one-shot HSE06 on r2SCAN+rVV10 orbitals and geometries predicts that an unsupported 5-cation-layer (111) slab cleaved from ferroelectric o-ZrO₂ (Pca21) (polar axis along c, under -1.5% biaxial strain, clean surfaces) (remark: not checked against measurements; includes the effect of the field from its faces' net charge) has a surface excess energy per unit area, averaged over both sides and referenced to the equally strained crystal of 1.188 J/m^2 and an E − E_bulk(monoclinic P21/c, unstrained) of 407.6 meV per cation. r2SCAN+rVV10 gives a slab model of the tetragonal HfO₂ (001) surface (P42/nmc, free-standing, 6 cation layers) (orientation given for a 3.6 × 3.6 × 5.2 Å bulk cell, each surface carrying 1 adsorbed HCl per 25 Å²) (remark: not checked against measurements; the film left that phase as it relaxed, and what it became depends on the search) a slab energy in excess of the bulk crystal and free HCl at 0 K, divided by the total area of both surfaces of 0.389 J/m^2, a relative energy (references: bulk monoclinic P21/c and free HCl, 0 K) of 230.7 meV per cation and an average adsorption energy E_ads per HCl molecule, referenced to the clean slab (negative if favourable) of -2.198 eV. LDA on r2SCAN+rVV10 geometries gives a free-standing (001) film of 2 cation layers cut from non-polar orthorhombic (Pbcn) Hf0.5Zr0.5O2 (indexed on a 5.0 × 5.7 × 5.2 Å cell, Hf and Zr in alternate planes, bare) (remark: not checked against measurements; the film left that phase as it relaxed, and what it became depends on the search) a slab energy in excess of the bulk crystal divided by the total area of both surfaces of 1.481 J/m^2, a relative energy ΔE referenced to monoclinic P21/c bulk of 1497.1 meV per cation and a magnitude of the vacuum-level offset between the two faces of 0.00 eV.